{"compound": "fluorite-type AuGa2(331)", "method": "r2SCAN meta-GGA", "work function Φ [eV]": 4.44}
{"compound": "orthorhombic ordered Ta1.5Nb1.5VIr4Ge4(010)", "space_group": "Pmm2", "method": "r2SCAN meta-GGA", "work function Φ [eV]": 4.42}
{"compound": "MgRhGa", "space_group": "P-3m1", "system": "(0001) surface", "method": "r2SCAN meta-GGA", "work function Φ [eV]": 3.33}
{"compound": "Ru3OsSi4", "space_group": "Im-3m", "system": "(100) surface", "method": "r2SCAN meta-GGA", "work function Φ [eV]": 4.66}
{"compound": "monoclinic Zr5Mo(11-2)", "space_group": "C2/m", "method": "r2SCAN meta-GGA", "work function Φ [eV]": 4.02}
{"compound": "NiAs-type AuSn(10-11)", "method": "r2SCAN meta-GGA", "work function Φ [eV]": 4.52}
{"compound": "Ta2N", "space_group": "P42/mnm", "system": "(301) surface", "method": "r2SCAN meta-GGA", "work function Φ [eV]": 3.87}
{"compound": "ScTi4C4O", "space_group": "I4/m", "system": "(130) surface", "method": "r2SCAN meta-GGA", "work function Φ [eV]": 3.60}